DFT results

CaZnO$_2$ [P3$_1$21] was studied in HISS, where its calculated band gap equals 4.86 eV.

Within DFT (PBEsol), the ZnAlAsS (11$\bar{2}$0) surface [R3m] (9.8 Å film) is found to have a calculated band gap of 1.47 eV.